First-principles data

Q: What does RPBE//rev-vdW-DF2 give for CHCC* dissociation into CHC* and C* on Ru(10-11)?
A: The forward barrier E_a,fwd, referenced to the adsorbed reactant is 0.96 eV.

Q: What does r2SCAN on HSE06 geometries give for As on N's site next to a vacancy of N in wurtzite GaN [P63mc] (charge 0, spin 1/2, about Cs symmetry, nucleus: Ga with 4 N at 1.94 to 1.96 Å, 5.56 Å from the atom with the most spin, mean of 2 alike) (remark: the isotropic part lacks core polarization; in a test radical the isotropic part was over 25% off the all-electron value)?
A: The isotropic hyperfine parameter a(⁶⁹Ga) is 39.8 MHz and the axial hyperfine coupling constant b of ⁶⁹Ga (with A∥ = a + 2b) is 1.78 MHz.

Task: estimate the HSE06 on r2SCAN geometries result for an O atom (bonded to 3 In and 1 Zn; 3.91 Å from the defect) at an O vacancy holding one H (charge -1; as H on metal; the missing O was bonded to 2 In and 1 Ga; nearest metals In at 1.7 Å, In at 1.8 Å, In at 2.1 Å, In at 3.0 Å and In at 3.6 Å) in amorphous mixed oxide of indium, gallium and zinc in the atomic proportions 4:1:1 (remark: such values missed their lab check; a learned potential made the glass; it may ionize in a larger cell; metals trap two of the electrons, and in HSE06 such forms are almost never as stable as charge +1).
Answer: ¹⁷O NMR quadrupolar coupling parameter C_Q 2.67 MHz

Q: What does harmonic transition-state theory on RPBE//rev-vdW-DF2 give for (CH3)3CNH2* → CH3C(CH2)(CH3)NH2* + H* on Ir(111) already carrying 11.6 × 10¹⁴ F adatoms/cm² (in-plane cell area 1.03 nm²) (remark: any barrier to entering the layer is left out; may be too fast, as any rise to the separated fragments isn't counted)?
A: The log10(s_r) at 300 °C, with s_r the reactive sticking coefficient without blocking by the layer is 0.0.

Task: estimate the HISS result for interstitial H near the interface of amorphous Al2O3 on β-Ga2O3(-201) (1.1 Å into the amorphous Al2O3 from interface 2, bonded to 1 O at charge +1, bonded to 1 Ga at charge -1, Fermi level at the VBM of β-Ga2O3, against H2 molecules) (remark: one site in one model; the H stays a proton, with its electrons on the stack's own atoms; not checked against measurements).
Answer: defect formation energy E_f for q = 0 1.91 eV

Task: estimate the transition-state theory on r2SCAN+rVV10 result for the reaction [C4H9S]* + Hf(MeCp)2Me2 → Me* + [C4H9S]Hf(MeCp)2Me (Hf(MeCp)2Me2 = dimethylbis(methylcyclopentadienyl)hafnium) at a full inhibitor layer of butanethiol (bound by BuSH + OH* → C4H9S* + H2O; 3.3 per nm²), less one molecule per cell, on OH-terminated amorphous HfO2 (6.7 OH nm⁻²) (1.19 nm² surface unit cell, gas-phase pressure of 10 Pa) (remark: not checked against measurements; one patch of a glass that a learned potential made; with estimated vibrations).
Answer: log₁₀ of the Arrhenius prefactor for the surface reaction starting from the adsorbed state, in s⁻¹, at 250 °C 11.7 and log10[k(250 °C)/s⁻¹] for the adsorbed precursor state reacting -0.6

Task: estimate the ωB97M-V without VV10//ωB97X-D3(BJ) result for gaseous InMe2(OtBu) (name: (tert-butoxo)dimethylindium) (remark: not checked against measurements).
Answer: electronic contribution to the mean static polarizability 17.5 Å³

Q: What does r2SCAN give for N on O's site next to W on In's site in InGaZnO4 [P2/m] (Ga and Zn ordered in rows, charge +2, Cs symmetry, local vibrational mode: the only one, mainly a stretch of W-N)?
A: The proportion of the vibrational mode's kinetic energy localised on the nitrogen of the defect is 0.86 and the kinetic energy distribution (KED) fraction for one tungsten atom 1.80 Å from the defect's nitrogen is 0.04.

Task: estimate the r2SCAN + a Boltzmann size-effect model result for dizirconium silicide (Zr2Si) [I4/mcm, no. 140] ((100) surface orientation, [001] transport direction, no grain boundaries, purely diffuse surface scattering) (remark: not checked against measurements; its bulk resistivity comes from a calculation that missed its lab check).
Answer: ρ_film (5 nm, 295 K) 18.2 μΩ·cm, ρ_film (10 nm, 295 K) 14.9 μΩ·cm and ρ_film (20 nm, 295 K) 13.3 μΩ·cm

Task: estimate the RPBE result for Al substitution for Ni at the (011) TB in MnP-type NiSi (solute coverage of one atom per 0.66 nm²) (remark: not checked against measurements).
Answer: Rice-Wang strengthening energy per solute atom (positive = strengthening, negative = embrittling), solute in its most stable site on either fracture surface -0.61 eV

Task: estimate the PBE0-D3(BJ)//ωB97X-D3(BJ) result for the gas-phase dissociative ionization e⁻ + Ta(NMe2)4 → Ta(NMe2)3 + NMe2⁺ + 2 e⁻ (remark: not checked against measurements; a ground state's spin is unsure; the ion is taken intact, though it has a lower isomer).
Answer: thermochemical threshold at 0 K 12.28 eV

Task: estimate the HSE06 on r2SCAN geometries result for an O atom (bonded to 2 Ga and 2 Zn; 3.97 Å from the defect) at an O vacancy (charge +2; the missing O was bonded to 4 In; nearest metals In at 2.4 Å, In at 2.6 Å, In at 2.6 Å, In at 2.7 Å and Ga at 3.8 Å) in amorphous mixed oxide of indium, gallium and zinc in the atomic proportions 3:2:1 (remark: such values missed their lab check; a learned potential made the glass).
Answer: ¹⁷O NMR quadrupolar coupling parameter C_Q -2.78 MHz